{"compound": "undercoordinated As with two Ga neighbours and one As neighbour near the Al2O3/GaAs(001) interface with an As-terminated GaAs", "system": "1.6 Å into the GaAs from interface 2, the lower As-terminated (001) face of GaAs against Al2O3, total charge 0, reaction: As-H + H′2 → As-H′ + HH′", "method": "HSE06 hybrid DFT", "remark": "one path at one site in one model; an end point may not be fully relaxed; the path dips below its end; not checked against measurements", "energy of the final state relative to the neutral passivated site alone and H2 in the gas [eV]": 0.29}
{"compound": "a Si dangling bond (backed by two Si and one O) near the interface of HfO2 on Si(001)", "system": "0.4 Å into the Si from interface 1, the upper (001) face of Si against HfO2, total charge 0, reaction: Si-H + H′2 → Si-H′ + HH′", "method": "HISS", "remark": "one path at one site in one model; the products have a lower arrangement; the same calculation in HSE06 missed its lab check", "energy of the final state relative to the neutral passivated site alone and H2 in the gas [eV]": 0.38}